Computed values

HSE06 predicts that Zn on Sb's site in orthorhombic Sb2Se3 (Pnma) (on the 4c site with 6 Se neighbours at a mean 2.95 Å) has a distance from the Zn atom to its nearest neighbour, Se (charge +1) of 2.39 Å, a displacement of the Zn atom from the lattice site (charge +1) of 0.75 Å, a distance from the Zn atom to its nearest neighbour, Se (charge -1) of 2.47 Å and a displacement of the Zn atom from the lattice site (charge -1) of 0.84 Å.